Task: estimate the rev-vdW-DF2 result for the reaction Rh(acac)(CO)2* → Rh(CO)2* + acac* on Rh(111) precovered with 10.2 O per nm² (1.57 nm² cell, acac: acetylacetonate) (remark: a lower path may have been missed).
Answer: Rh-O distance in the transition state (breaking bond) 2.63 Å, magnitude of the transition state's imaginary frequency (rigid slab) 33 cm-1, net Bader charge on the adsorbate in the transition state 0.40 e and zero-point correction to the forward barrier -0.08 eV